Calculated properties

According to r2SCAN+rVV10, interstitial C in 1T-HfS2 [P-3m1] (remark: this charge state isn't settled) has a distance between C and its nearest neighbor S in the 0 charge state of 1.62 Å.

At the HSE06 level, C_W in 2H-tungsten disulfide shows a distance between C and its nearest neighbor S in the 0 charge state of 1.78 Å, a carbon displacement from the lattice site in the 0 charge state of 1.18 Å, a distance between C and its nearest neighbor S in the -1 charge state of 1.79 Å, a carbon displacement from the lattice site in the -1 charge state of 1.11 Å, a distance between C and its nearest neighbor S in the -2 charge state of 1.82 Å and a carbon displacement from the lattice site in the -2 charge state of 0.79 Å.

At the DD-RSH-CAM level, C_Cd in hexagonal cadmium sulfide shows a distance between C and its nearest neighbor S in the +2 charge state of 1.71 Å, a carbon displacement from the lattice site in the +2 charge state of 0.95 Å, a distance between C and its nearest neighbor S in the +1 charge state of 1.76 Å, a carbon displacement from the lattice site in the +1 charge state of 0.88 Å, a distance between C and its nearest neighbor S in the 0 charge state of 1.75 Å and a carbon displacement from the lattice site in the 0 charge state of 0.97 Å.